Simulation summary

Crystal, System, Method, Remark, Result
non-crystalline CaMgSi2O6, "reaction Ca-O + NH3 → Ca-NH2 + H-O of one molecule with one Ca-O bond, at a representative 2.41 Å Ca–O bond, with the attacked Ca coordinated by 7 O, and the leaving O by 1 Si and 3 Ca at 98°, 101° and 161° to that bond", r2SCAN+rVV10, this method missed its lab check on reaction energies; a learned potential made the glass; other bonds change too; the search is unsure in glasses with a metal; the attacked bond doesn't fully break; includes a lasting rearrangement of the glass, "reaction free energy (25 °C, 1 bar of each gas) 1.87 eV; reaction free energy (400 °C, 1 bar of each gas) 2.48 eV; reaction free energy (900 °C, 1 bar of each gas) 3.26 eV"
"CoSi2(111) without adsorbates, its outer trilayer consisting of one Co plane between two Si planes", "surface Si atom (bonded to 3 Co and 2 Si, and to Cl and W of the adsorbate; 0.1 Å above the adsorbate-free surface's top heavy atom) beside reacted WOCl4 (split into Cl2OW (on Co and Si), Cl (on Si) and Cl (on Co and Si)), areal coverage of 0.91 per square nanometer", r2SCAN+rVV10, other products may be lower, smallest bond length d(Si–Co) 2.23 Å; d_max(Si–Co) 2.36 Å; min. Si-Si bond distance 2.57 Å; longest Si–Si bond length 2.61 Å; length of the Si-Cl bond to the adsorbed species 2.20 Å; length of the Si-W bond to the adsorbed species 2.44 Å
gaseous Si(GeH3)(NMe2)3⁺, "doublet, cation of: tris(dimethylamino)(germyl)silane", ωB97X-D3(BJ), -, Si-Ge internuclear distance 2.524 Å; distance between the central Si atom and a coordinating N atom 1.686 Å; minimum Ge-Si-N angle 101 °; largest Ge–Si–N bond angle 102 °; N–Si–N angle 116 °
"In-Ga-Zn oxide (amorphous, 3:2:1 metal atomic ratio)", "O atom (of a hydroxyl; neighbours Ga at 1.95 Å (which has 4 O), In at 2.20 Å (5 O), In at 2.35 Å (6 O); H at 0.990 Å; 0.99 Å from the defect) at interstitial H (charge +1; as a hydroxyl; nearest metals Ga at 2.4 Å, In at 2.5 Å, In at 2.8 Å, In at 2.9 Å and In at 3.0 Å)", r2SCAN with half a core hole, such values missed their lab check; a learned potential made the glass, "ΔE_onset (O K-edge XAS, relative to the same atom without the defect) 1.97 eV; O K-edge XANES centroid shift (same atom, with defect minus without) 1.40 eV"